Q: What does DFT (PBE) give for W2MoCrN4 (space group P3m1) (+2% biaxial strain in the (10-10) plane) (remark: doubtful)?
A: The c is 11.40 Å, the ρ is 11.80 g/cm3, the mean nearest-neighbour (NN) spacing is 2.134 Å, the shortest bond length from Cr to its first coordination sphere is 2.054 Å, the d_max from Cr to its first coordination shell is 2.201 Å and the perpendicular strain ε⊥ along the (10-10) normal is -1.141 %.

Task: estimate the rev-vdW-DF2 result for TaRuN2 (space group P-6m2).
Answer: density of states within about 0.2 eV of the Fermi energy 0.903 states/eV per atom and mean magnitude of the group velocity on the Fermi surface 2.621 10⁵ m/s

Q: What does DFT (PBEsol) give for BaAl4 (space group I4/mmm) (at 4 GPa)?
A: The mean atomic volume is 22 A^3/atom.

Q: What does BKS (force field) give for high quartz (silicon(IV) oxide) (-1.5% biaxial strain in the (10-10) plane)?
A: The total energy per atom referenced to zero strain is 4.507 meV/atom and the mean in-plane stress σ∥ (positive = tensile) is -3.484 GPa.

Q: What does PET-OMat-S (machine-learned potential) give for PtGaAl (space group R-3m)?
A: The softest optical mode frequency at q = 0 (negative if unstable) is 58.86 1/cm.

Task: estimate the DFT (PBE) result for NbZrVN3 (space group Fmm2).
Answer: enthalpy of formation -1.2 eV per atom

Task: estimate the DFT (r2SCAN) result for β-tritin tetranitride (space group P63/m).
Answer: me* 0.09 mₑ

Q: What does DFT (PBE) give for CrMnTe2 (space group Pmma) (started as Pmma)?
A: The density of states within about 0.2 eV of the Fermi energy is 0.580 states/eV per atom, the spin polarization P close to the Fermi level is 7.82 % and the largest local spin magnetic moment μ_spin is 3.853 Bohr magnetons.